DFT results

GGA-PBEsol gives Lu2NbVO8 (C2) an energy relative to the composition-weighted average of LuNbO4 and LuVO4 in their C2/c forms of 8.114 meV/atom.